Computed values

initially bare NiSi(010), in the setting Pnma, whose b is the shortest axis, after adsorbing 3.5 N per nm², 1.13 nm² cell
functional: rev-vdW-DF2//r2SCAN+rVV10
remark: a rebuilt layer, which a real surface needn't reach; the starting surface has a lower form
work function: 4.91 eV
change in work function from the unmodified surface: 0.04 eV

3-atom indium cluster on the (111) surface of iridium, lowest form found, unreacted with the surface
functional: RPBE
remark: the same calculation in r2SCAN+rVV10 missed its lab check
binding energy per atom against isolated adatoms (positive if bound): 0.00 eV
energy to detach one atom as an isolated adatom: 0.01 eV
binding energy per atom against free atoms (positive if bound): 2.81 eV